{"compound": "TaMo3N4 (tantalum molybdenum nitride)", "space_group": "P-3m1, no. 164", "method": "RPBE", "remark": "doubtful: it includes the strain energy of another functional's geometry", "formation energy per atom [eV atom⁻¹]": -0.34}